* Sr2Zn4GaSn3 in P-4m2, In substituting for Sn (4-fold site), 1 in 12: HSE12 DOS near E_F (about ±0.4 eV) 0.205 states/eV per atom